Computed values

cubic FeRh(100) deposited on orthorhombic AlO2H(100) was studied in r2SCAN+rVV10, where its shortest distance across equals 2.36 Å and its interface dipole equals 1.26 eV.

the ZrNI/In2Se3-tet vdW heterojunction was studied in HSE06 with r2SCAN's spin-orbit shift, where its calculated lower sheet's gap equals 1.50 eV and its calculated upper sheet's gap equals 1.17 eV.

AgCd on amorphous SiO2 was studied in r²SCAN (remark: a learned potential made the glass), where its effective work function equals 3.86 eV, its work function of the parted electrode equals 3.99 eV and its unrelaxed work of separation equals 0.206 J/m².

Within r²SCAN, magnesium tungsten oxide (Mg3WO6) (P21/c) is found to have a density of 5.74 g/cm³, an energy above competing phases of 62 meV/atom and a cohesive energy of 5.73 eV/atom.

Within r2SCAN+rVV10, chalcopyrite AgAlTe2(110) deposited on hexagonal CrSi2(10-10) is found to have a work of separation of 1.68 J/m², a shortest distance across of 2.51 Å and an interface dipole of 0.881 eV.

Within r2SCAN with HSE06 band edges, Si(001) contacted by Ca is found to have an electron barrier of 0.0942 eV and a hole barrier of 1.02 eV. When Ca on Si is measured, the Schottky barrier for electrons is 0.4 eV (300 K, n-type).

Within r2SCAN+rVV10 with HSE06 band edges, I4/m XeIF7(112) on Fm-3m HfO2(110) is found to have a valence offset (film less substrate) of -0.840 eV and a conduction offset (film less substrate) of -1.58 eV.

cubic AlAs(110) deposited on cubic MgSe(100) was studied in r2SCAN+rVV10, where its work of separation equals 0.663 J/m², its shortest distance across equals 2.61 Å and its interface dipole equals 1.61 eV.

Cu(001) on LiTaO3(10−10) (lithium niobate structure) was studied in r2SCAN+rVV10 with HSE06 band edges, where its electron barrier equals 1.36 eV.

Within r2SCAN+rVV10, cubic BeS(111)B deposited on hexagonal WSe2(0001) is found to have a work of separation of 0.551 J/m², a shortest distance across of 2.26 Å and an interface dipole of 1.24 eV.

Pm-3m RuAl(100) on Fm-3m TaN(100), fit 2 was studied in r2SCAN+rVV10, where its work of separation equals 5.82 J/m², its shortest distance across equals 2.12 Å and its contact potential equals 1.11 eV.

InSe(0001) [P63/mmc] deposited on cubic GaP(111)B was studied in r2SCAN+rVV10, where its work of separation equals 0.368 J/m², its shortest distance across equals 2.53 Å and its interface dipole equals -0.680 eV.

the ZnTe/MgTe interface, coherently strained to (001)-oriented MgSe0.3125Te0.6875 was studied in HSE06 + spin-orbit coupling, where its electron barrier from the first layer into the second equals 0.461 eV, its hole barrier from the first layer into the second equals 0.829 eV, its calculated first layer's gap equals 1.73 eV and its calculated second layer's gap equals 3.02 eV.

Within r2SCAN+rVV10, orthorhombic Ca2Sn(001) deposited on TiO2(101) [I41/amd] is found to have a work of separation of 1.43 J/m², a shortest distance across of 2.18 Å and an interface dipole of -2.37 eV.

cubic SnTe(100) deposited on trigonal SnS2(0001) was studied in r2SCAN+rVV10, where its work of separation equals 0.394 J/m², its shortest distance across equals 3.28 Å and its interface dipole equals -1.10 eV.

orthorhombic InOF(100) deposited on tetragonal CuGaSe2(110) was studied in r2SCAN+rVV10 with HSE06 band edges, where its valence offset (film less substrate) equals -2.89 eV and its conduction offset (film less substrate) equals -1.11 eV.

an amorphous Al0.6B0.4O0.91N0.39/GaN gate stack was studied in dielectric-dependent PBE0 (remark: a learned potential made the glass), where its calculated insulator gap equals 6.43 eV.

orthorhombic SrN6(011) deposited on tetragonal MnF2(100) was studied in r2SCAN+rVV10 with HSE06 band edges, where its valence offset (film less substrate) equals -0.0472 eV and its conduction offset (film less substrate) equals 0.0493 eV.

Rh(111) on La2SiO5(100) (X1 oxyorthosilicate structure) was studied in r2SCAN+rVV10, where its spacing equals 2.29 Å.

rhombohedral Bi(01-12) deposited on cubic AlSb(110) was studied in r2SCAN+rVV10 (remark: this method failed a lab check: work of separation), where its work of separation equals 0.487 J/m².

Within r2SCAN+rVV10, body-centered cubic Li(110) deposited on cubic ScSe(100), lattice match 2 is found to have a work of separation of 0.886 J/m², a shortest distance across of 2.45 Å and a contact potential of 0.217 eV.

the SrHfO3/LaScO3 interface, coherently strained to (001)-oriented KNbO3 was studied in a dielectric-dependent hybrid + spin-orbit coupling (remark: this method failed a lab check: barrier for electrons), where its electron barrier from the first layer into the second equals 0.419 eV.

Within r2SCAN+rVV10 with HSE06 band edges, trigonal MgAl2C2(10-11) deposited on hexagonal ZnO(10-10) is found to have a valence offset (film less substrate) of 1.94 eV and a conduction offset (film less substrate) of 1.94 eV.

Within HSE06, magnesium zinc selenide (MgZnSe2) (I-42d) is found to have a complexity factor of the electrons in HSE06 of 1, an electron mass in HSE06, in the lightest direction of 0.18 mₑ, an electron mass in HSE06, in the heaviest direction of 0.18 mₑ, a least vertical distance from the electrons' band to the next, near its edge, in HSE06 of 0.93 eV, an assured complexity factor of the electrons in HSE06 of 1 and an assured density-of-states mass of the electrons in HSE06 of 0.18 mₑ.